Calculated properties

Task: estimate the PET-OMat-S (machine-learned potential) result for Li4CaMgSi2 [R3m] (remark: without LO-TO splitting).
Answer: maximum zone-center phonon frequency (no LO-TO splitting) 409 cm⁻¹